We ran r2SCANh on Ca2SrPSI (P3m1, trigonal) and found that its computed energy gap is 2.22 eV. When LiSbO2 (C2/c, monoclinic) is calculated with r²SCAN, the magnetic moment per atom is 0.00 Bohr magnetons per atom. When Na2SrAl2SiO12P2 (I41/acd, tetragonal) is calculated with r²SCAN, the bulk elastic modulus is 144 GPa. We ran r²SCAN on La23Ti (P63/mcm) and found that its magnetic moment per atom is 0.00 Bohr magnetons per atom. We ran an optimally tuned hybrid (PBE-based, with a spin-orbit correction) on KSrCaNF2 (P3m1) and found that its computed lowest direct band gap minus fundamental band gap from the optimally tuned hybrid is 0.04 eV. We ran r2SCAN+rVV10 on In2Cd2Te5 (P21, monoclinic) and found that its magnetic moment per atom is 0.00 Bohr magnetons per atom. We ran LDA against the same mixture relaxed again on Hf15AcLaSr15O48 (P1, triclinic) (compare: mixture) and found that its E(compound) − E(competing-phase mixture) in DFT-LDA is 17 meV per atom. We ran r2SCAN+rVV10 on CuCa2SbTe (P63/mmc, hexagonal) and found that its elastic shear modulus is 35 GPa and its Young modulus is 86 GPa. We ran r²SCAN on AlK2F5 (P4/mmm, tetragonal) and found that its self-trapped hole (STH) binding energy is 1.73 eV and its self-trapped hole (STH) level above Ev is 4.33 eV. When HgAl2Se2 (P-6m2) is calculated with r2SCAN+rVV10, the computed energy gap is 1.60 eV. We ran r2SCAN+U on Ba2Ti3O8 (Pba2) (no spin) and found that its E_f is -3.30 eV atom⁻¹. We ran r2SCAN+rVV10 on Be4ZnMg3Te8 (P1, triclinic) and found that its elastic shear modulus is 24 GPa and its Young modulus is 62 GPa. When InMgAgS3 (Cc, monoclinic) is calculated with HSEsol, the computed smallest direct band-gap energy Eg,dir is 2.29 eV, the computed band-gap energy (incl. SOC) is 2.27 eV, the ρ_calc is 4.06 g/cm³ and the decomposition energy ΔEd (compound minus competing phases) is 31 meV per atom. We ran r²SCAN on HgBa2O3 (R-3m, rhombohedral) and found that its ρ_calc is 6.37 g/cm³, its decomposition energy ΔEd (compound minus competing phases) is 8 meV per atom and its cohesion energy is 4.26 eV atom⁻¹. When TiBe5N4 (Pnnm, orthorhombic) is calculated with r²SCAN, the bulk elastic modulus is 229 GPa. When Ni3Rh (Pm-3m) is calculated with r²SCAN, the site magnetic moment (max.) is 0.97 μ_B, the magnetization is 0.89 T, the magnitude of the spin polarization at the Fermi level is 75 % and the ferromagnetic stabilization energy relative to the lowest competing magnetic order is 76 meV per magnetic atom. When Ir3Si (101) (I4/mcm, tetragonal) is calculated with r²SCAN (remark: on (101), next to Ir), the energy barrier for dissociating gaseous H2O on the surface (r²SCAN) is 0.16 eV, the r2SCAN activation energy for dissociation of adsorbed H2O is 0.80 eV, the energy of the H2O dissociation transition state with the r2SCAN functional is 0.16 eV and the energy of dissociatively adsorbed H2O with adjacent fragments, using the r²SCAN functional is -0.50 eV. When VMn4N5 (I4/mmm, tetragonal) is calculated with r²SCAN, the bulk elastic modulus is 229 GPa. We ran r²SCAN on VAgF6 (R-3, rhombohedral) and found that its E_f is -2.55 eV atom⁻¹. Experimentally, Al3Ti (tetragonal, I4/mmm) has a density of 3.37 g/cm³. We ran r²SCAN on Al3Ti (I4/mmm, tetragonal) and found that its ρ_calc is 3.44 g/cm³, its decomposition energy ΔEd (compound minus competing phases) is -68 meV per atom, its cohesion energy is 4.31 eV atom⁻¹ and its N(EF) is 0.31 per eV per atom. When NaZr3Nb6N6S6 (P-31m) is calculated with r²SCAN, the ρ_calc is 5.47 g/cm³, the decomposition energy ΔEd (compound minus competing phases) is 52 meV per atom, the cohesion energy is 6.20 eV atom⁻¹ and the N(EF) is 0.29 per eV per atom. When Cu2BeSiSe2S2 (C2) is calculated with HSE, the average volume per atom is 18.3 Å³/atom. When UTh2Gd2O10 (0001) (R-3m, rhombohedral) (on: anion) is calculated with r²SCAN, the anion-site hydrogen adsorption energy ΔE_ads is -0.97 eV. When IrNiSr2O6 (Pmn21, orthorhombic) is calculated with r2SCAN+U, the magnetic moment per atom is 0.00 Bohr magnetons per atom.